DFT results

PW91 run on GeSb₂SeTe₃, isolated sheet, +2.4% biaxial strain in its plane (remark: doubtful: the gap is so narrow that the bands may be crossed or inverted) finished: calculated minimum vertical band gap = 0.366 eV
GW (G0W0 from PBE) run on tetragonal GeSi₅ (I-4m2) finished: calculated minimum vertical band gap = 1.125 eV